{"formula": "cubic perovskite CaMoO3", "sg": "Pm-3m", "xc": "r²SCAN", "density [g/cm³]": 4.99, "energy above competing phases [meV/atom]": 125, "cohesive energy [eV/atom]": 5.77, "states at Fermi level [per eV per atom]": 0.26, "measured": "CaMoO3 (perovskite type, Pnma): density = 5.171 g/cm³ (X-ray cell volume)"}
{"formula": "orthorhombic scandium rhenium boride ScReB₂", "sg": "Pnma", "xc": "GGA-PBE", "lowest plasma frequency of any direction [eV]": 1.05, "highest plasma frequency of any direction [eV]": 1.52, "root-mean-square Fermi velocity [10⁵ m/s]": 2.57, "resistivity times mean free path [10⁻¹⁶ Ω m²]": 78.2, "resistivity times mean free path, along the best axis [10⁻¹⁶ Ω m²]": 64.5, "resistivity times mean free path, along the worst axis [10⁻¹⁶ Ω m²]": 105.4}
{"formula": "orthorhombic strontium actinium aluminum oxide SrAcAlO₄", "sg": "Cmcm", "xc": "r2SCAN, of the electrons alone, at long wavelengths", "refractive index": 1.972, "birefringence": 0.009}
{"formula": "orthorhombic intermetallic MgPdGa", "sg": "Pnma", "xc": "r²SCAN", "density [g/cm³]": 6.73, "energy above competing phases [meV/atom]": -10, "cohesive energy [eV/atom]": 3.48, "states at Fermi level [per eV per atom]": 0.29}
{"formula": "orthorhombic lanthanum bismuth telluride LaBi₂Te", "sg": "Cmcm", "xc": "rev-vdW-DF2", "density [g/cm³]": 8.49, "states at Fermi level [per eV per atom]": 0.41}
{"formula": "trigonal intermetallic Ni₂In₃", "sg": "P3̄m1", "xc": "PBEsol, harmonic", "lowest optical phonon at Γ (negative if imaginary) by PBEsol [cm⁻¹]": 111, "highest phonon at Γ without the LO shift by PBEsol [cm⁻¹]": 216, "lowest phonon among the waves that double the cell (negative if imaginary) by PBEsol [cm⁻¹]": 65, "most imaginary phonon (negative, or 0 if there is none) by PBEsol [cm⁻¹]": 0, "top of the phonon spectrum by PBEsol [cm⁻¹]": 226, "mean phonon frequency by PBEsol [cm⁻¹]": 138}
{"formula": "monoclinic Bi₂Rb₂S₃F₂", "sg": "C2/m", "xc": "r²SCAN", "electronic permittivity by r2SCAN": 6.50}
{"formula": "orthorhombic zirconium titanium oxide ZrTi₂O", "sg": "Cmmm", "xc": "phonons alone in PBEsol, at 300 K", "mean free path of electrons at 300 K [nm]": 5.5}